First-principles data

[ωB97M-V//ωB97X-D3(BJ)] gaseous Fe(OH), name: hydroxoiron (remark: a ground state's spin is unsure): ΔE_relax (cation, neutral geometry → cation geometry) = -0.11 eV, E(anion, optimized) − E(anion, neutral geometry) = -0.08 eV
[scalar-relativistic r²SCAN] hydrogen–germanium neutral-atom pair in isolation, energetically most favorable electronic state identified: HOMO eigenvalue at an interatomic distance of 1.2 Å = -4.63 eV, HOMO eigenvalue at an interatomic distance of 1.3 Å = -4.62 eV
[r²SCAN+rVV10 on rescaled rev-vdW-DF2 geometries] Al in place of one Ir atom 4.4 Å below the Al/Ir-terminated IrAl(110) surface (remark: the same calculation in rev-vdW-DF2 missed its lab check on pure metals): Al_Ir defect formation energy with chemical potentials from solid Al and solid Ir = 1.97 eV
[r²SCAN+rVV10] amorphous SiO2 surface bearing 4.1 OH groups per nm², reaction O-H* + SiCl4 → O-SiCl3* + HCl (first ligand exchange), cell cross-section 1.45 nm² parallel to the surface (remark: one patch of a glass that a learned potential made): length of the newly formed Si-O bond in the product = 1.63 Å, length of the newly formed H-O bond in the product = 0.97 Å
[transition-state theory on r²SCAN-D4//PBE0-D3(BJ)] gas-phase reaction BMe3 + H2S → BMe2(SH) + CH4 (remark: not checked against measurements; the barrier from the reactants' complex may be much higher): log10(k′/s⁻¹), with k′ the pseudo-first-order rate constant at 100 Pa co-reactant and 200 °C = -6.4, log10(k′/s⁻¹), with k′ the pseudo-first-order rate constant at 100 Pa co-reactant and 300 °C = -4.9, log10(k′/s⁻¹), with k′ the pseudo-first-order rate constant at 100 Pa co-reactant and 400 °C = -3.8
[ωB97M-V/SMD//B3LYP-D4] aqueous etch step in which HF breaks the Si-O bond in borosilicate glass modeled as the cluster Si(OH)3-OB(OH)3⁻, 3 additional explicit H₂O, etchant at 1 mol L⁻¹, associative reaction path (remark: this method missed its lab check): electronic part (gas phase) of the Gibbs activation barrier at 25 °C = 78.7 kJ/mol, implicit solvation contribution to the free energy barrier at 25 °C = -13.4 kJ/mol, ZPE contribution to ΔG‡ at 25 °C = -8.2 kJ/mol, thermal enthalpy term ΔH‡_therm of the Gibbs energy of activation at 25 °C = -2.1 kJ/mol, activation entropy term −TΔS‡ at 25 °C = 5.0 kJ/mol
[RPBE + transition-state theory with r²SCAN vibrations] tetragonal lanthanum disilicide (LaSi2) in I4_1/amd, stoichiometric composition (remark: the same calculation in r2SCAN missed its lab check on diffusion in compounds; leaves out a mechanism that could be faster; a lower path may exist): Ea of the formula-unit net-transport diffusivity (not tracer) at 300 °C, ⊥ c = 3.16 eV, log10 D of whole formula units (D in cm²/s, net transport, not tracer) at 100 °C, perpendicular to the c axis = -43.4, log10 D of whole formula units (D in cm²/s, net transport, not tracer) at 300 °C, perpendicular to the c axis = -28.5, log10 D of whole formula units (D in cm²/s, net transport, not tracer) at 400 °C, perpendicular to the c axis = -24.3
[binary-encounter-Bethe (BEB) theory on Hartree-Fock orbitals with an ωB97M-V threshold] gaseous GaMeI2, name: diiodo(methyl)gallium (remark: not checked against measurements): total ionization cross section at an incident electron energy of 70 eV = 15.8 Å², total ionization cross section at an incident electron energy of 100 eV = 14.7 Å², total ionization cross section at an incident electron energy of 200 eV = 11.1 Å², total ionization cross section at an incident electron energy of 500 eV = 6.35 Å², total ionization cross section at an incident electron energy of 1000 eV = 3.86 Å²
[optB88-vdW//rev-vdW-DF2] surface reaction PF2* → PF* + F* on the Si-terminated MnP-type RhSi(011) surface (axes b < a < c) (remark: not checked against measurements): reaction energy with each species adsorbed separately = -1.13 eV
[r²SCAN on r²SCAN+rVV10 geometries] bare Cu(111), N atom (bonded to 2 C, and to Cu of the surface) of intact adsorbed pyridine, coverage 1.14 per nm²: Bader charge on N in the ground state = -1.31 e, atoms-in-molecules (AIM) charge on N with the core vacancy present and its charge counted = -1.24 e, number of electrons gained by the adsorbate on core-hole formation from Bader analysis, which overestimates the charge transfer = 0.88
[DD-PBE0 on HSE06 geometries] tetragonal rutile tin(IV) oxide, Ti substituting for Sn (Ti_Sn), charge +1, spin 1/2, about C2v symmetry, nucleus: Ti with 6 O at 1.85 to 2.21 Å, part of the defect, 2.21 Å from the atom with the most spin (remark: transition-metal guests' couplings missed their lab check): A_iso(⁴⁷Ti) = 2.31 MHz, axial component of the ⁴⁷Ti hyperfine tensor, (A∥ − a_iso)/2 = -0.11 MHz
[optB88-vdW//rev-vdW-DF2] star-C4 adsorbed on Co/Si-terminated CoSi(100), star-C4: three bare carbon atoms around a fourth (remark: the same calculation in rev-vdW-DF2 missed its lab check): formation energy w.r.t. CH4(g) + H2(g) = 8.26 eV
[HSE06 on r²SCAN geometries] amorphous InGaZnO4 of low density (5.24 g/cm³), O atom (bonded to 2 In and 1 Ga; 2.73 Å from the defect) at an O vacancy (charge +2; the missing O was bonded to 1 In, 1 Ga and 1 Zn; nearest metals In at 2.3 Å, Zn at 2.4 Å, Ga at 2.8 Å, In at 3.1 Å and Ga at 3.4 Å) (remark: such values missed their lab check; a learned potential made the glass): C_Q (e²qQ/h) of ¹⁷O = 5.16 MHz
[rev-vdW-DF2] hydroxyl-covered (0001) face of alpha-Al2O3 with 15.3 bridged OH groups/nm², band of the C-C stretch of CH bonded to two C and Hf (mixed with the bend of CH bonded to two C and Hf; the 2nd highest in wavenumber of 4 such; 2 modes per cell) at the reacting site after the step O-H* + Hf(MeCp)2Me(OMe) → O-Hf(MeCp)2(OMe)* + CH4, cell covering 1.4 square nanometres (remark: not checked against measurements; the product may have lower forms): IR band intensity per simulation cell (electric field along the surface normal) = 0.2 km/mol
[r²SCAN molecular dynamics] cubic SiGe in F-43m, Ge primary knock-on atom (PKA), 4 Si nearest neighbours, 144-atom supercell at 0 K, initial velocity ~3° from [110] and 33° from the vector to one of those neighbours, aimed to pass 0.2 Å from the Ge atom 3.9 Å ahead (remark: not checked against measurements; the damage is inferred, as a replacement chain ran right across the periodic cell; from the kinematics of one head-on collision with a free atom): threshold H ion energy for any lasting displacement damage = 481 eV, threshold He ion energy for any lasting displacement damage = 131 eV, threshold B ion energy for any lasting displacement damage = 57.6 eV, threshold F ion energy for any lasting displacement damage = 39.5 eV, threshold Ar ion energy for any lasting displacement damage = 28.4 eV, threshold As ion energy for any lasting displacement damage = 26.0 eV
[r2SCAN meta-GGA] monoclinic hafnium(IV) oxide, Sn-N pair (Sn_Hf–N_i), charge -1, on the O site with 3 Hf at 2.04 to 2.14 Å, atom: N with 1 O at 1.45 Å, 1 Sn at 2.06 Å and 2 Hf at 2.12 to 2.22 Å, part of the defect: ground-state Bader charge of N = -0.89 e
[r²SCAN+rVV10] TiO2 (rutile phase, 16-f.u. supercell, 1 Ti replaced with Te), stress-free, space group Fmm2 (remark: not checked against measurements; its symmetry isn't settled): mean bond distance around Ti = 1.957 Å, shortest bond distance involving titanium = 1.853 Å, effective coordination number of Ti = 5.9, Δr_max(Ti) from the ideal site = 0.06 Å, mean bond distance around Te = 2.071 Å, shortest bond distance involving tellurium = 1.997 Å
[CCSD(T)//PBE0-D3(BJ)] gas-phase reaction Cu(NEtMe) → CuH + MeN=CHMe (remark: not checked against measurements): enthalpy of activation at 298 K (one step) = 126.8 kJ/mol
[r²SCAN + Boltzmann transport with a constant mean free path] orthorhombic TNSe (Ta2NiSe5) in Cmcm, structure optimized with r2SCAN, axes chosen so that c > b > a (remark: this method missed its lab check; without dispersion, so weakly bound layers or chains may lie too far apart; the mean Hall coefficient's sign depends on the scattering that is assumed; the bands' parts of the mean Hall coefficient nearly cancel, so unequal scattering could change even its sign; so anisotropic that a polycrystal's value can lie far from the mean): normal Hall coefficient at 295 K (low field along a, negative for n-type conduction) = -36.8 ×10⁻¹⁰ m³/C, weak-field ordinary Hall coefficient at 295 K with the magnetic field along the b axis = 110 ×10⁻¹⁰ m³/C, initial slope dρ_H/dB of the ordinary Hall resistivity at 295 K for B ∥ c (negative if electron-like) = -126 ×10⁻¹⁰ m³/C, direction-averaged ordinary low-field Hall coefficient RH at 295 K (negative for electrons) = -17.6 ×10⁻¹⁰ m³/C
[ωB97M-V/C-PCM//B3LYP-D4] the aqueous reaction HF + SiHF2(GeH3) → SiF3(GeH3) + H2, undissociated molecules at 1 mol/L in pure water, no explicit solvent (remark: checked against only a few measurements): G(products) − G(reactants) at 25 °C = -124.8 kJ/mol
[PBE0-D3(BJ)//ωB97X-D3(BJ)] F⁻ + TiH⁺ ion-pair channel of gas-phase TiHF under electron impact (remark: not checked against measurements): thermochemical threshold at 0 K = 9.64 eV
[r2SCAN meta-GGA] Ga-Zn-O in the amorphous phase (Ga:Zn at. ratio 1:5), O atom (neighbours Ga at 1.85 Å (which has 4 O), Zn at 1.91 Å (4 O), Zn at 1.98 Å (3 O); 2.44 Å from the defect) at an O vacancy (charge 0; the missing O was bonded to 1 Ga and 3 Zn; nearest metals Zn at 1.3 Å, Zn at 1.6 Å, Zn at 1.8 Å, Ga at 2.3 Å and Zn at 3.3 Å) (remark: such values missed their lab check; a learned potential made the glass): C_Q (e²qQ/h) of ¹⁷O = 3.62 MHz, EFG tensor asymmetry = 0.28
[transition-state theory on optB88-vdW//r²SCAN+rVV10 (no better than guessing on published processes)] clean (110) surface of molybdenum in comparison with amorphous SiO2 bearing 4.1 OH per square nanometer, initial uptake of MoCl5 after the inhibitor hexafluoroacetylacetone (enol) (100 Pa; a full layer wherever it stays), precursor partial pressure 10 Pa (remark: r2SCAN+rVV10 missed its lab check on sticking probabilities; first steps on ideal surfaces, not a film's selectivity; one patch of a glass that a learned potential made; the limits are for a further step that takes 1 s or no time; the slab has a lower form; this approach missed its lab check on selectivity; uptake on Mo(110) is rough; uptake on SiO2 may be too low): lower estimate of log10 of the relative uptake rate, Mo(110) vs. SiO2, at T = 250 °C = -12.2, lower estimate of log10 of the relative uptake rate, Mo(110) vs. SiO2, at T = 400 °C = -13.1, lower estimate of log10 of the relative uptake rate, Mo(110) vs. SiO2, at T = 550 °C = -13.4, upper bound on log10 of the uptake-rate ratio, Mo(110) to SiO2, at 250 °C = -10.5, upper bound on log10 of the uptake-rate ratio, Mo(110) to SiO2, at 400 °C = -8.8, upper bound on log10 of the uptake-rate ratio, Mo(110) to SiO2, at 550 °C = -7.4
[ωB97M-V/SMD//B3LYP-D4] neutral aqueous hydrolysis of GeHF2–SiH3 (a cluster mimicking SiGe) at the Ge–Si bond, neat H₂O, associative path, 3 added explicit H₂O (remark: this method missed its lab check; the change with temperature is unreliable; ωB97M-V's barriers for Ge and SiGe are far above those from measured etch rates): activation free energy at 80 °C (largest rise from the reactants or any earlier minimum) = 174.0 kJ/mol, lg(k/s⁻¹) per bond from Eyring theory in pure H2O at 80 °C = -12.9, activation free energy at 160 °C (largest rise from the reactants or any earlier minimum) = 186.1 kJ/mol, lg(k/s⁻¹) per bond from Eyring theory in pure H2O at 160 °C = -9.5